Task: estimate the r2SCAN meta-GGA result for L21 ScCu2Al.
Answer: spin polarisation of the current, negative for the minority spin 0.00 %, lowest plasma frequency of any direction 5.24 eV, highest plasma frequency of any direction 5.24 eV, resistivity times mean free path 12.3 10⁻¹⁶ Ω m², resistivity times mean free path, along the best axis 12.3 10⁻¹⁶ Ω m² and resistivity times mean free path, along the worst axis 12.3 10⁻¹⁶ Ω m²

Task: estimate the r2SCAN meta-GGA result for HfMo2 (space group No. 227).
Answer: spin polarisation of the current, negative for the minority spin 0.00 %, lowest plasma frequency of any direction 5.13 eV, highest plasma frequency of any direction 5.13 eV, resistivity times mean free path 12.1 10⁻¹⁶ Ω m², resistivity times mean free path, along the best axis 12.1 10⁻¹⁶ Ω m² and resistivity times mean free path, along the worst axis 12.1 10⁻¹⁶ Ω m²

Task: estimate the r2SCAN meta-GGA result for TaRu3 (space group No. 221).
Answer: spin polarisation of the current, negative for the minority spin 0.00 %, lowest plasma frequency of any direction 7.90 eV, highest plasma frequency of any direction 7.90 eV, resistivity times mean free path 5.0 10⁻¹⁶ Ω m², resistivity times mean free path, along the best axis 5.0 10⁻¹⁶ Ω m² and resistivity times mean free path, along the worst axis 5.0 10⁻¹⁶ Ω m²

Q: What does r2SCAN meta-GGA give for ordered Zr0.5Ti0.5Ni (space group No. 38)?
A: The spin polarisation of the current, negative for the minority spin is 0.00 %, the lowest plasma frequency of any direction is 2.96 eV, the highest plasma frequency of any direction is 3.78 eV, the resistivity times mean free path is 16.6 10⁻¹⁶ Ω m², the resistivity times mean free path, along the best axis is 12.6 10⁻¹⁶ Ω m² and the resistivity times mean free path, along the worst axis is 19.7 10⁻¹⁶ Ω m².

Task: estimate the r2SCAN meta-GGA result for C11b MoGe2.
Answer: spin polarisation of the current, negative for the minority spin 0.00 %, lowest plasma frequency of any direction 2.01 eV, highest plasma frequency of any direction 2.57 eV, resistivity times mean free path 55.6 10⁻¹⁶ Ω m², resistivity times mean free path, along the best axis 43.3 10⁻¹⁶ Ω m² and resistivity times mean free path, along the worst axis 64.7 10⁻¹⁶ Ω m²

Task: estimate the r2SCAN meta-GGA result for TiNbAl2 (space group No. 139).
Answer: spin polarisation of the current, negative for the minority spin 0.00 %, lowest plasma frequency of any direction 4.67 eV, highest plasma frequency of any direction 4.98 eV, resistivity times mean free path 11.4 10⁻¹⁶ Ω m², resistivity times mean free path, along the best axis 10.9 10⁻¹⁶ Ω m² and resistivity times mean free path, along the worst axis 11.7 10⁻¹⁶ Ω m²

Task: estimate the r2SCAN meta-GGA result for cubic Laves phase LaAl2 (space group Fd-3m).
Answer: spin polarisation of the current, negative for the minority spin 0.00 %, lowest plasma frequency of any direction 3.84 eV, highest plasma frequency of any direction 3.84 eV, resistivity times mean free path 16.0 10⁻¹⁶ Ω m², resistivity times mean free path, along the best axis 16.0 10⁻¹⁶ Ω m² and resistivity times mean free path, along the worst axis 16.0 10⁻¹⁶ Ω m²

Task: estimate the r2SCAN meta-GGA result for L12 HfIr3.
Answer: spin polarisation of the current, negative for the minority spin 0.00 %, lowest plasma frequency of any direction 5.95 eV, highest plasma frequency of any direction 5.95 eV, resistivity times mean free path 8.4 10⁻¹⁶ Ω m², resistivity times mean free path, along the best axis 8.4 10⁻¹⁶ Ω m² and resistivity times mean free path, along the worst axis 8.4 10⁻¹⁶ Ω m²

Task: estimate the r2SCAN meta-GGA result for cubic Laves phase SrIr2.
Answer: spin polarisation of the current, negative for the minority spin 28 %, lowest plasma frequency of any direction 3.58 eV, highest plasma frequency of any direction 3.58 eV, resistivity times mean free path 17.1 10⁻¹⁶ Ω m², resistivity times mean free path, along the best axis 17.1 10⁻¹⁶ Ω m² and resistivity times mean free path, along the worst axis 17.1 10⁻¹⁶ Ω m²

Task: estimate the r2SCAN meta-GGA result for Ta2FeAl3 (space group No. 194).
Answer: spin polarisation of the current, negative for the minority spin 0.00 %, lowest plasma frequency of any direction 2.57 eV, highest plasma frequency of any direction 2.66 eV, resistivity times mean free path 25.7 10⁻¹⁶ Ω m², resistivity times mean free path, along the best axis 24.8 10⁻¹⁶ Ω m² and resistivity times mean free path, along the worst axis 26.1 10⁻¹⁶ Ω m²

Task: estimate the r2SCAN meta-GGA result for C15 HfCo2.
Answer: spin polarisation of the current, negative for the minority spin 54 %, lowest plasma frequency of any direction 3.25 eV, highest plasma frequency of any direction 3.25 eV, resistivity times mean free path 18.1 10⁻¹⁶ Ω m², resistivity times mean free path, along the best axis 18.1 10⁻¹⁶ Ω m² and resistivity times mean free path, along the worst axis 18.1 10⁻¹⁶ Ω m²

Q: What does r2SCAN meta-GGA give for ReRh (space group Pmma)?
A: The spin polarisation of the current, negative for the minority spin is 0.00 %, the lowest plasma frequency of any direction is 4.54 eV, the highest plasma frequency of any direction is 6.76 eV, the resistivity times mean free path is 9.6 10⁻¹⁶ Ω m², the resistivity times mean free path, along the best axis is 7.2 10⁻¹⁶ Ω m² and the resistivity times mean free path, along the worst axis is 16.5 10⁻¹⁶ Ω m².